Relaxed structures from a DFT study of the etch step (*Ge)2(*GeH)Ge• + COF2(g) → (*Ge)2(*GeH)GeF + COF(g) (the dangling bond taking F from COF2) on Ge(100)-(2×1), with one H on each dimer atom

They can include metastable forms, forms that only their symmetry keeps from distorting, and reference structures, such as a clean host or a free molecule. Many lattices were held, and may come from another functional. Learned potentials proposed many of the starting structures, and made any amorphous part.

A slab (1 C, 2 F, 56 Ge, 23 H and 1 O atoms, net moment 1 μB), relaxed in r2SCAN+rVV10 with the first 32 atoms held:
83
Lattice="11.3135 0 0 0 11.3135 0 0 0 25" pbc="T T F"
H 3.677 0.849 6.007
H 9.331 0.846 6
H 4.808 1.98 6.007
H 10.467 1.982 6
H 0.846 3.674 6
H 6.505 3.677 6.007
H 1.982 4.811 6
H 7.637 4.808 6.007
H 3.674 6.503 6
H 9.334 6.505 6.007
H 4.811 7.639 6
H 10.465 7.637 6.007
H 0.849 9.334 6.007
H 6.503 9.331 6
H 1.98 10.465 6.007
H 7.639 10.467 6
Ge 2.828 0 6.937
Ge 8.485 0 6.937
Ge 0 2.828 6.937
Ge 5.657 2.828 6.937
Ge 2.828 5.657 6.937
Ge 8.485 5.657 6.937
Ge 0 8.485 6.937
Ge 5.657 8.485 6.937
Ge 1.414 1.414 8.352
Ge 7.071 1.414 8.352
Ge 4.243 4.243 8.352
Ge 9.899 4.243 8.352
Ge 1.414 7.071 8.352
Ge 7.071 7.071 8.352
Ge 4.243 9.899 8.352
Ge 9.899 9.899 8.352
Ge 11.292 0.021 9.761
Ge 8.508 2.806 9.765
Ge 2.807 2.851 9.763
Ge 0.02 5.635 9.761
Ge 5.636 5.678 9.765
Ge 2.857 8.458 9.762
Ge 8.46 8.507 9.763
Ge 5.677 11.292 9.761
Ge 4.244 1.416 11.096
Ge 7.07 4.244 11.099
Ge 9.894 7.068 11.095
Ge 1.419 9.898 11.085
Ge 9.9 1.412 11.262
Ge 1.416 4.245 11.257
Ge 4.249 7.072 11.268
Ge 7.064 9.895 11.261
Ge 0.003 8.485 12.448
Ge 5.666 2.828 12.47
Ge 8.479 5.651 12.474
Ge 2.833 11.307 12.455
Ge 0.004 2.83 12.719
Ge 2.829 5.659 12.723
Ge 5.655 8.487 12.741
Ge 8.48 11.308 12.719
Ge 1.496 1.332 14.005
Ge 6.993 1.484 14.026
Ge 4.322 4.173 14.028
Ge 9.825 4.318 14.021
Ge 7.143 6.996 14.045
Ge 1.334 7.156 14.013
Ge 9.981 9.816 14.002
Ge 4.158 9.981 14.03
Ge 5.124 0.53 15.286
Ge 3.355 2.296 15.27
Ge 7.967 3.345 15.279
Ge 6.187 5.122 15.316
Ge 10.788 6.187 15.272
Ge 9.028 7.96 15.277
Ge 2.287 9.023 15.28
Ge 0.521 10.789 15.265
H 5.498 0.169 16.741
H 2.959 2.668 16.718
H 8.361 2.952 16.723
H 11.176 5.811 16.721
H 8.689 8.359 16.73
H 2.638 8.651 16.737
H 0.134 11.174 16.712
O 5.658 8.528 16.859
C 5.631 7.741 17.733
F 4.563 7.119 18.184
F 6.66 7.348 18.453

A slab (1 C, 2 F, 56 Ge, 23 H and 1 O atoms, net moment 1 μB), relaxed in r2SCAN+rVV10 with the first 32 atoms held:
83
Lattice="11.3135 0 0 0 11.3135 0 0 0 25" pbc="T T F"
H 3.677 0.849 6.007
H 9.331 0.846 6
H 4.808 1.98 6.007
H 10.467 1.982 6
H 0.846 3.674 6
H 6.505 3.677 6.007
H 1.982 4.811 6
H 7.637 4.808 6.007
H 3.674 6.503 6
H 9.334 6.505 6.007
H 4.811 7.639 6
H 10.465 7.637 6.007
H 0.849 9.334 6.007
H 6.503 9.331 6
H 1.98 10.465 6.007
H 7.639 10.467 6
Ge 2.828 0 6.937
Ge 8.485 0 6.937
Ge 0 2.828 6.937
Ge 5.657 2.828 6.937
Ge 2.828 5.657 6.937
Ge 8.485 5.657 6.937
Ge 0 8.485 6.937
Ge 5.657 8.485 6.937
Ge 1.414 1.414 8.352
Ge 7.071 1.414 8.352
Ge 4.243 4.243 8.352
Ge 9.899 4.243 8.352
Ge 1.414 7.071 8.352
Ge 7.071 7.071 8.352
Ge 4.243 9.899 8.352
Ge 9.899 9.899 8.352
Ge 11.292 0.021 9.762
Ge 8.509 2.804 9.764
Ge 2.803 2.855 9.763
Ge 0.017 5.638 9.761
Ge 5.636 5.679 9.764
Ge 2.853 8.461 9.764
Ge 8.458 8.511 9.763
Ge 5.676 11.296 9.761
Ge 4.24 1.418 11.095
Ge 7.072 4.243 11.095
Ge 9.894 7.072 11.094
Ge 1.415 9.899 11.093
Ge 9.9 1.411 11.265
Ge 1.409 4.246 11.259
Ge 4.248 7.073 11.266
Ge 7.063 9.902 11.262
Ge 2.829 0 12.462
Ge 5.66 2.83 12.466
Ge 8.48 5.658 12.469
Ge 11.311 8.486 12.459
Ge 0.002 2.83 12.724
Ge 2.82 5.665 12.72
Ge 5.649 8.497 12.736
Ge 8.481 11.308 12.726
Ge 1.494 1.334 14.017
Ge 6.988 1.485 14.026
Ge 4.288 4.152 14.019
Ge 9.826 4.323 14.023
Ge 7.164 7.025 14.029
Ge 1.333 7.159 14.022
Ge 9.978 9.816 14.021
Ge 4.153 9.985 14.034
Ge 6.211 5.099 15.209
Ge 5.124 0.528 15.296
Ge 3.352 2.288 15.294
Ge 7.984 3.327 15.291
Ge 10.792 6.184 15.287
Ge 9.032 7.955 15.302
Ge 2.288 9.022 15.292
Ge 0.522 10.79 15.28
O 5.578 8.482 16.638
H 5.504 0.166 16.749
H 2.965 2.679 16.738
H 11.175 5.798 16.735
H 2.642 8.641 16.746
H 0.137 11.175 16.727
H 8.327 2.985 16.757
H 8.661 8.333 16.753
F 5.774 5.509 16.891
C 5.637 7.922 17.669
F 4.629 7.606 18.465

A slab (1 C, 2 F, 56 Ge, 23 H and 1 O atoms, net moment 1 μB), relaxed in r2SCAN+rVV10 with the first 32 atoms held:
83
Lattice="11.3135 0 0 0 11.3135 0 0 0 25" pbc="T T F"
H 3.677 0.849 6.007
H 9.331 0.846 6
H 4.808 1.98 6.007
H 10.467 1.982 6
H 0.846 3.674 6
H 6.505 3.677 6.007
H 1.982 4.811 6
H 7.637 4.808 6.007
H 3.674 6.503 6
H 9.334 6.505 6.007
H 4.811 7.639 6
H 10.465 7.637 6.007
H 0.849 9.334 6.007
H 6.503 9.331 6
H 1.98 10.465 6.007
H 7.639 10.467 6
Ge 2.828 0 6.937
Ge 8.485 0 6.937
Ge 0 2.828 6.937
Ge 5.657 2.828 6.937
Ge 2.828 5.657 6.937
Ge 8.485 5.657 6.937
Ge 0 8.485 6.937
Ge 5.657 8.485 6.937
Ge 1.414 1.414 8.352
Ge 7.071 1.414 8.352
Ge 4.243 4.243 8.352
Ge 9.899 4.243 8.352
Ge 1.414 7.071 8.352
Ge 7.071 7.071 8.352
Ge 4.243 9.899 8.352
Ge 9.899 9.899 8.352
Ge 11.291 0.022 9.762
Ge 8.508 2.805 9.767
Ge 2.806 2.853 9.764
Ge 0.02 5.636 9.764
Ge 5.634 5.679 9.765
Ge 2.853 8.459 9.762
Ge 8.462 8.507 9.764
Ge 5.678 11.293 9.762
Ge 4.243 1.417 11.096
Ge 7.069 4.244 11.099
Ge 9.897 7.071 11.099
Ge 1.414 9.895 11.088
Ge 9.901 1.414 11.265
Ge 1.417 4.248 11.263
Ge 4.24 7.067 11.267
Ge 7.068 9.899 11.26
Ge 5.665 2.83 12.473
Ge 8.484 5.647 12.472
Ge 0.005 8.482 12.461
Ge 2.826 11.312 12.453
Ge 0.005 2.833 12.724
Ge 2.826 5.66 12.741
Ge 5.651 8.486 12.726
Ge 8.484 11.309 12.724
Ge 1.498 1.336 14.01
Ge 6.996 1.487 14.027
Ge 4.321 4.17 14.038
Ge 9.828 4.322 14.03
Ge 7.139 6.995 14.03
Ge 1.332 7.156 14.035
Ge 9.98 9.818 14.013
Ge 4.156 9.98 14.017
Ge 5.125 0.525 15.28
Ge 3.358 2.292 15.28
Ge 7.971 3.344 15.287
Ge 6.195 5.123 15.304
Ge 10.782 6.191 15.292
Ge 9.013 7.958 15.277
Ge 2.289 9.029 15.285
Ge 0.524 10.795 15.273
H 5.501 0.14 16.73
H 2.966 2.645 16.732
H 8.356 2.956 16.734
H 11.148 5.816 16.746
H 8.631 8.349 16.724
H 2.662 8.685 16.744
H 0.142 11.179 16.722
O 2.875 5.7 16.814
C 3.657 5.748 17.691
F 4.3 6.821 18.1
F 4.025 4.742 18.456

A slab (1 C, 2 F, 56 Ge, 23 H and 1 O atoms, net moment 1 μB), relaxed in r2SCAN+rVV10 with the first 32 atoms held:
83
Lattice="11.3135 0 0 0 11.3135 0 0 0 25" pbc="T T F"
H 3.677 0.849 6.007
H 9.331 0.846 6
H 4.808 1.98 6.007
H 10.467 1.982 6
H 0.846 3.674 6
H 6.505 3.677 6.007
H 1.982 4.811 6
H 7.637 4.808 6.007
H 3.674 6.503 6
H 9.334 6.505 6.007
H 4.811 7.639 6
H 10.465 7.637 6.007
H 0.849 9.334 6.007
H 6.503 9.331 6
H 1.98 10.465 6.007
H 7.639 10.467 6
Ge 2.828 0 6.937
Ge 8.485 0 6.937
Ge 0 2.828 6.937
Ge 5.657 2.828 6.937
Ge 2.828 5.657 6.937
Ge 8.485 5.657 6.937
Ge 0 8.485 6.937
Ge 5.657 8.485 6.937
Ge 1.414 1.414 8.352
Ge 7.071 1.414 8.352
Ge 4.243 4.243 8.352
Ge 9.899 4.243 8.352
Ge 1.414 7.071 8.352
Ge 7.071 7.071 8.352
Ge 4.243 9.899 8.352
Ge 9.899 9.899 8.352
Ge 11.292 0.022 9.763
Ge 8.509 2.805 9.767
Ge 2.807 2.852 9.765
Ge 0.021 5.635 9.763
Ge 5.635 5.679 9.765
Ge 2.854 8.46 9.763
Ge 8.461 8.507 9.764
Ge 5.678 11.293 9.762
Ge 4.243 1.416 11.098
Ge 7.07 4.244 11.099
Ge 9.898 7.071 11.097
Ge 1.417 9.898 11.09
Ge 9.901 1.413 11.266
Ge 1.416 4.245 11.262
Ge 4.244 7.07 11.266
Ge 7.068 9.899 11.261
Ge 5.666 2.829 12.472
Ge 8.485 5.648 12.471
Ge 0.003 8.485 12.457
Ge 2.829 11.312 12.46
Ge 0.006 2.831 12.727
Ge 2.827 5.66 12.732
Ge 5.654 8.488 12.731
Ge 8.483 11.308 12.726
Ge 1.498 1.334 14.017
Ge 6.994 1.486 14.031
Ge 4.32 4.172 14.033
Ge 9.827 4.32 14.03
Ge 7.142 6.994 14.031
Ge 1.331 7.157 14.026
Ge 9.981 9.816 14.014
Ge 4.156 9.98 14.027
Ge 5.124 0.528 15.289
Ge 3.358 2.299 15.284
Ge 7.968 3.345 15.288
Ge 6.19 5.122 15.305
Ge 10.784 6.189 15.289
Ge 9.016 7.957 15.28
Ge 2.288 9.023 15.291
Ge 0.523 10.79 15.278
H 5.501 0.146 16.74
H 2.973 2.679 16.732
H 8.354 2.961 16.735
H 11.164 5.813 16.739
H 8.641 8.347 16.728
H 2.653 8.653 16.744
H 0.138 11.173 16.726
F 5.586 8.238 17.174
C 5.288 7.209 17.949
O 4.23 6.713 18.063
F 6.385 6.864 18.59

A slab (1 C, 2 F, 56 Ge, 23 H and 1 O atoms, net moment 1 μB), relaxed in r2SCAN+rVV10 with the first 32 atoms held:
83
Lattice="11.3135 0 0 0 11.3135 0 0 0 25" pbc="T T F"
H 3.677 0.849 6.007
H 9.331 0.846 6
H 4.808 1.98 6.007
H 10.467 1.982 6
H 0.846 3.674 6
H 6.505 3.677 6.007
H 1.982 4.811 6
H 7.637 4.808 6.007
H 3.674 6.503 6
H 9.334 6.505 6.007
H 4.811 7.639 6
H 10.465 7.637 6.007
H 0.849 9.334 6.007
H 6.503 9.331 6
H 1.98 10.465 6.007
H 7.639 10.467 6
Ge 2.828 0 6.937
Ge 8.485 0 6.937
Ge 0 2.828 6.937
Ge 5.657 2.828 6.937
Ge 2.828 5.657 6.937
Ge 8.485 5.657 6.937
Ge 0 8.485 6.937
Ge 5.657 8.485 6.937
Ge 1.414 1.414 8.352
Ge 7.071 1.414 8.352
Ge 4.243 4.243 8.352
Ge 9.899 4.243 8.352
Ge 1.414 7.071 8.352
Ge 7.071 7.071 8.352
Ge 4.243 9.899 8.352
Ge 9.899 9.899 8.352
Ge 11.291 0.021 9.763
Ge 8.509 2.804 9.768
Ge 2.809 2.85 9.764
Ge 0.023 5.633 9.763
Ge 5.637 5.676 9.765
Ge 2.855 8.458 9.762
Ge 8.462 8.507 9.763
Ge 5.679 11.293 9.763
Ge 4.245 1.416 11.099
Ge 7.069 4.241 11.102
Ge 9.898 7.069 11.095
Ge 1.418 9.897 11.087
Ge 9.901 1.411 11.267
Ge 1.418 4.241 11.261
Ge 4.246 7.068 11.266
Ge 7.071 9.898 11.261
Ge 5.67 2.824 12.478
Ge 8.488 5.644 12.469
Ge 0.005 8.483 12.454
Ge 2.83 11.31 12.456
Ge 0.01 2.824 12.726
Ge 2.833 5.653 12.73
Ge 5.657 8.487 12.728
Ge 8.485 11.307 12.73
Ge 1.504 1.331 14.018
Ge 6.994 1.481 14.04
Ge 4.324 4.168 14.04
Ge 9.831 4.314 14.024
Ge 7.145 6.992 14.028
Ge 1.336 7.152 14.016
Ge 9.986 9.813 14.016
Ge 4.165 9.985 14.019
Ge 5.124 0.526 15.302
Ge 3.358 2.295 15.293
Ge 7.977 3.342 15.286
Ge 6.196 5.126 15.307
Ge 10.789 6.184 15.281
Ge 9.019 7.951 15.276
Ge 2.303 9.014 15.279
Ge 0.532 10.783 15.28
H 5.499 0.121 16.743
H 2.948 2.671 16.733
H 8.381 2.96 16.728
H 11.172 5.808 16.732
H 8.641 8.336 16.726
H 2.687 8.626 16.726
H 0.15 11.162 16.73
O 5.652 2.92 18.158
C 5.9 3.982 18.598
F 7.1 4.438 18.891
F 5.028 4.915 18.914

A slab (1 C, 2 F, 56 Ge, 23 H and 1 O atoms, net moment 1 μB), relaxed in r2SCAN+rVV10 with the first 32 atoms held:
83
Lattice="11.3135 0 0 0 11.3135 0 0 0 25" pbc="T T F"
H 3.677 0.849 6.007
H 9.331 0.846 6
H 4.808 1.98 6.007
H 10.467 1.982 6
H 0.846 3.674 6
H 6.505 3.677 6.007
H 1.982 4.811 6
H 7.637 4.808 6.007
H 3.674 6.503 6
H 9.334 6.505 6.007
H 4.811 7.639 6
H 10.465 7.637 6.007
H 0.849 9.334 6.007
H 6.503 9.331 6
H 1.98 10.465 6.007
H 7.639 10.467 6
Ge 2.828 0 6.937
Ge 8.485 0 6.937
Ge 0 2.828 6.937
Ge 5.657 2.828 6.937
Ge 2.828 5.657 6.937
Ge 8.485 5.657 6.937
Ge 0 8.485 6.937
Ge 5.657 8.485 6.937
Ge 1.414 1.414 8.352
Ge 7.071 1.414 8.352
Ge 4.243 4.243 8.352
Ge 9.899 4.243 8.352
Ge 1.414 7.071 8.352
Ge 7.071 7.071 8.352
Ge 4.243 9.899 8.352
Ge 9.899 9.899 8.352
Ge 11.291 0.022 9.763
Ge 8.508 2.806 9.767
Ge 2.808 2.851 9.764
Ge 0.021 5.635 9.762
Ge 5.634 5.68 9.765
Ge 2.855 8.459 9.763
Ge 8.46 8.507 9.764
Ge 5.677 11.292 9.762
Ge 4.242 1.414 11.098
Ge 7.068 4.244 11.099
Ge 9.895 7.069 11.096
Ge 1.418 9.898 11.088
Ge 9.899 1.412 11.264
Ge 1.416 4.244 11.26
Ge 4.246 7.073 11.268
Ge 7.065 9.897 11.261
Ge 5.666 2.826 12.471
Ge 8.482 5.647 12.472
Ge 0.002 8.484 12.451
Ge 2.831 11.307 12.461
Ge 0.004 2.829 12.723
Ge 2.829 5.659 12.728
Ge 5.654 8.488 12.74
Ge 8.48 11.307 12.724
Ge 1.495 1.333 14.012
Ge 6.991 1.483 14.03
Ge 4.321 4.171 14.03
Ge 9.826 4.317 14.025
Ge 7.144 6.995 14.037
Ge 1.332 7.156 14.017
Ge 9.98 9.815 14.008
Ge 4.156 9.98 14.035
Ge 5.122 0.529 15.293
Ge 3.355 2.298 15.278
Ge 7.97 3.341 15.285
Ge 6.193 5.118 15.303
Ge 10.785 6.187 15.28
Ge 9.02 7.958 15.279
Ge 2.283 9.023 15.286
Ge 0.519 10.789 15.272
H 5.496 0.162 16.746
H 2.963 2.677 16.726
H 8.363 2.951 16.729
H 11.171 5.811 16.73
H 8.668 8.351 16.73
H 2.626 8.651 16.745
H 0.133 11.171 16.721
O 5.6 8.412 16.823
C 5.552 7.592 17.665
F 4.478 6.934 18.047
F 6.557 7.193 18.415
